First-principles data

We ran r2SCAN meta-GGA on Fe4 Ni1 [Fmmm] and found that its energy of formation is -0.02 eV/atom.

We ran r2SCAN meta-GGA on B4 Ga8 O18 [Cm] and found that its energy of formation is -2.23 eV/atom.